Computed values

At the r2SCAN level, the (100) face of olivine-type Na2ZnCl4 (Na-terminated, with 2 Cl beneath) shows a half the trace of the surface stress tensor (tensile positive) of -0.3 N/m. At the r2SCAN+rVV10 level, the (10-1) face of In2Te5 in C2/m, #12 (terminated by half a plane of Te, with Te and Te beneath) shows a half the trace of the surface stress tensor (tensile positive) of 0.0 N/m. At the r2SCAN+rVV10 level, the (011) face of C8H40N4O16P4 in P2_1/c, #14 (terminated by H (out of 4 H), with CH2 (out of CH3O2), H (out of HN), half a plane of H, H, C, N (out of HN), HO2 (out of CH3O2), 2 H, H, 3 H (out of 4 H) and CO beneath) shows a half the trace of the surface stress tensor (tensile positive) of 0.0 N/m. According to r2SCAN, the (100) face of Ta6S in C2/c, #15 (Ta-terminated, with Ta and TaS beneath) has a half the trace of the surface stress tensor (tensile positive) of 1.4 N/m. At the r2SCAN level, the (010) face of D0a MoNi3 (terminated by half a plane of Ni, with MoNi beneath) shows a half the trace of the surface stress tensor (tensile positive) of 2.8 N/m. At the r2SCAN level, the (101) face of Nd2Ni2Al in Immm, #71 (terminated by half a plane of Al, with Nd beneath) shows a half the trace of the surface stress tensor (tensile positive) of 1.2 N/m. According to r2SCAN, the (001) face of Au4Ga in Cmmm, #65 (terminated by half a plane of Au, with Au2Ga beneath) has a half the trace of the surface stress tensor (tensile positive) of 0.5 N/m. According to r2SCAN+rVV10, the (001) face of Ba2GeP2 in P2_1/c, #14 (Ge-terminated, with Ba beneath) has a half the trace of the surface stress tensor (tensile positive) of 0.4 N/m.